{"formula": "hexagonal gallium(III) nitride", "case": "ruthenium interstitial, charge +1, spin 1/2, about Cs symmetry, nucleus: Ga with 4 N at 1.90 to 1.94 Å, 4.2 Å from the atom with the most spin", "xc": "r2SCAN on HSE06 geometries", "remark": "this charge is never the stable one", "⁶⁹Ga quadrupole coupling constant [MHz]": 1.62, "net unpaired spin inside the atomic Voronoi polyhedron [electrons]": 0.027}
{"formula": "beta-gallia", "sg": "C2/m, No. 12", "case": "rhenium dopant on a gallium site, charge +2, spin 1, on the Ga site with 6 O at a mean 2.00 Å, about C1 symmetry, nucleus: Ga with 4 O at 1.81 to 1.92 Å, 3.41 Å from the atom with the most spin", "xc": "r2SCAN on HSE06 geometries", "⁶⁹Ga quadrupole coupling constant [MHz]": 31.5, "net unpaired spin inside the atomic Voronoi polyhedron [electrons]": 0.009}